Formula, Symmetry, Case, Method, Result
cubic CrSi (chromium monosilicide), P2₁3, "neutral Cr vacancy (V_Cr), 32-atom host supercell", r²SCAN, density of states within about 0.4 eV of the Fermi level 0.838 states/eV per atom
LN-type zinc metatitanate(112̄0), -, film thickness 7.7 Å, PBE, electron affinity 4.41 eV
monoclinic WMoO₆, Pc, "neutral O vacancy (V_O) (site 1 of 6), 32-atom host supercell", r²SCAN, mean outward shift of the defect site's first shell of neighbours 0.060 Å; largest shift of a host atom 0.351 Å
orthorhombic NaLi₂N₃O₆, Imm2, -, PBE, formation energy -0.89 eV per atom